Task: estimate the SCAN+rVV10 result for GaSc₃SeTe₅ (Pm, monoclinic) (remark: doubtful: it includes the strain energy of another functional's geometry).
Answer: E_form -1.11 eV atom⁻¹

Task: estimate the hybrid DFT (HSE06) result for Ag₂AuIn (P4/mmm, tetragonal) (remark: doubtful: it includes the strain energy of another functional's geometry).
Answer: E_form -0.13 eV atom⁻¹

Q: What does DFT (r2SCAN) give for ordered Ba₀.₇₅Ca₀.₂₅ (Fm-3m, cubic)?
A: The E_form is 0.02 eV atom⁻¹.

Task: estimate the PET-OMat-S (machine-learned potential) result for GePb₃Si₆ (R3m, rhombohedral).
Answer: E_form 0.36 eV atom⁻¹